| crystal | space group | case | theory | remark | top zone-centre optical mode [cm⁻¹] |
|---|---|---|---|---|---|
| MgBe$_{5}$S$_{2}$Te$_{4}$ | P3m1, trigonal | uniaxial [0001] strain of +1.5% | DFT (r2SCAN) | without LO-TO splitting | 596 |
| ZrMoSe3Te | P3m1 | -1% biaxial strain in the (0001) plane | r2SCAN+rVV10 | without LO-TO splitting | 332 |